Calculated properties

a-SiO2 slab with 4.1 surface OH per nm², reaction O-H* + TaCl5 → O-TaCl4* + HCl, 1.45 nm² cell, gas at 10 Pa
functional: transition-state theory on HSE06-D3(BJ)//r2SCAN+rVV10
remark: r2SCAN+rVV10 missed its lab check on sticking probabilities; a lower path may exist; one patch of a glass that a learned potential made; the saddle may be that of another motion; the slab has a lower form
Arrhenius activation energy of the reaction from the adsorbed state (250 °C): 0.73 eV
log10 of the rate constant of the reaction from the adsorbed state in s⁻¹ (250 °C): 8.1
log10 of the reverse rate constant in s⁻¹ (250 °C): 7.0
log10 of the reaction probability per collision (250 °C): 0.0